Calculated properties

## Hf2SiGeO8 (I-4m2)
DFT (PBEsol) results
energy of mixing ΔE_mix (reference states: HfSiO4 and HfGeO4, both in space group I41/amd): 6.500 meV/atom
reciprocal of the direction-averaged inverse hole effective mass: 2.551 mₑ